DFT results

Formula & Space group & System & Theory & Curie temperature by the fit to orders [K] \\
\hline
thallium nickel manganese oxide Tl2NiMnO6 & P21/c & transition: Curie & r²SCAN+U fit to orders, Monte Carlo & 132 \\